DFT results

amorphous InGaZnO4, In atom (bonded to 6 O; 2.23 Å from the defect) at an O vacancy (charge +2; the missing O was bonded to 3 In and 1 Zn; nearest metals In at 2.2 Å, Zn at 2.3 Å, In at 2.4 Å, In at 2.6 Å and Ga at 3.1 Å) by DFT-r2SCAN (remark: not checked against measurements; a learned potential made the glass; without the cell's charged background, about 0.2 eV higher per unit of positive charge; with the core hole its sign may differ) -> initial-state In 1s core-level binding energy shift relative to the In average in the defect-free film 0.96 eV, initial-state In 1s core-level binding energy shift relative to the same atom in the defect-free structure 0.55 eV